First-principles data

Σ3 (112) symmetric tilt grain boundary about the [1$\bar{1}$0] axis in CsCl-type RuAl, with Sn substituting for Ru, 2.29 solute atoms per nm² by DFT-r2SCAN → shortest tin-ruthenium distance 2.62 angstrom, shortest tin-aluminum distance 2.72 angstrom, Bader charge of the Sn solute -0.30 e, normal expansion relative to the clean grain boundary 0.09 angstrom